First-principles data

We ran LDA on polar orthorhombic (Pca21) Hf0.5Zr0.5O2 with Y on 6.25% of the cation sites, Ge on 3.12% of the cation sites and compensating vacancies on 1.56% of the O sites (stress-free, one quasi-random Zr15Hf14Y2GeO63 cell, uniform polarization reversal with the polar and spacer layers swapping roles) (remark: not checked against measurements) and found that its barrier height for polarization switching is 39.3 meV per formula unit, its E_reversed − E_initial (dopants fixed in place) is 23.5 meV per formula unit and its half the switched polarization along c is 48.8 μC/cm².
We ran PBE0-D3(BJ) on r2SCAN+rVV10 geometries on the reaction Si-O + H2O → Si-OH + H-O of one molecule with one Si-O bond in amorphous CaMgSi2O6 (at one 1.62 Å bond picked as typical, with the attacked Si bonded to 4 O, and the leaving O to 1 Si and 2 Ca at angles of 94° and 108° to the bond) (remark: a learned potential made the glass) and found that its calculated zone-centre energy gap of the cell prior to the molecule's arrival is 6.39 eV, its calculated Γ-point band gap of the supercell in the pre-reaction complex is 6.31 eV and its calculated zone-centre energy gap of the cell at the product geometry is 6.45 eV.
We ran rev-vdW-DF2 on CH2C(CH)OH(ads) on Pt(111) and found that its minimum adsorbate–surface C–Pt distance is 2.03 angstrom, its internal C-H bond length of the adsorbate is 1.10 angstrom, its longest C-C bond length in the adsorbate is 1.50 angstrom, its internal C-O bond length of the adsorbate is 1.38 angstrom and its internal O-H bond length of the adsorbate is 0.98 angstrom.
When the gas-phase reaction B(OEt)3 → BH(OEt)2 + MeCHO is calculated with r2SCAN-D4//PBE0-D3(BJ) (remark: not checked against measurements), the HTS − H_reactants at 298 K, single step is 270.0 kJ mol⁻¹.
When the reaction O-H* + Ru(PhEt)(Et-chd) → O-Ru(PhEt)(Et-chd·H)* (Ru(PhEt)(Et-chd) = (1-ethyl-1,4-cyclohexadiene)(ethylbenzene)ruthenium) on amorphous TiO2 with 4.1 OH per 100 Å² of surface (1.46 nm² surface unit cell, gas-phase pressure of 10 Pa) is calculated with transition-state theory on rev-vdW-DF2//r2SCAN+rVV10 (remark: this method missed its lab check on sticking probabilities; a higher saddle may lie on the way; a lower path may exist; crowded by its periodic images; one patch of a glass that a learned potential made; the saddle covers only part of the step), the Arrhenius activation energy referenced to the adsorbed state at 250 °C is 0.81 eV, the log10 of the first-order rate constant for reaction of the adsorbed species, in s⁻¹, at 250 °C is 4.0 and the log10 of the forward rate per site in s⁻¹ at 250 °C, ignoring the reverse reaction is 0.5.
When Cd_Si in diamond cubic Si (charge +1, spin 3/2, about Td symmetry, nucleus: Si with 3 Si at 2.33 Å and 1 Cd at 2.58 Å, 2.58 Å from the atom with the most spin, mean of 4 alike) is calculated with DD-PBE0 on HSE06 geometries (remark: the isotropic part lacks core polarization), the ²⁹Si isotropic hyperfine coupling constant is -14.3 MHz and the ²⁹Si anisotropic HFCC A_aniso (A∥ = A_iso + 2A_aniso) is -10.4 MHz.
We ran PBE0-D3(BJ)/SMD//B3LYP-D4 with no outer waters on the aqueous conversion of [Cu(C3H2O4)(OH)(H2O)2]⁻ (square pyramidal, doublet, ligand bound by 2 carboxyl O) to [Cu(C3H2O4)(OH)(H2O)3]⁻ (square pyramidal, doublet, ligand bound by 1 carboxyl O) (balanced by liquid water; ligand, in any protonation state: malonate) (remark: not checked against measurements) and found that its standard Gibbs energy change (ΔG°, 25 °C) is 27.1 kJ mol⁻¹.
When H2 adsorbed on a-HfO2 (6.7 OH/nm²) after dissociative adsorption of MoCl5 into MoCl4* and Cl* (1.19 nm² surface unit cell, gas-phase pressure of 10 Pa) is calculated with transition-state theory on HSE06-D3(BJ)//r2SCAN+rVV10 (remark: not checked against measurements; one patch of a glass that a learned potential made), the log10 of the equilibrium site occupancy (fraction of sites) by the intact molecule at 250 °C, neglecting reactions is -8.1.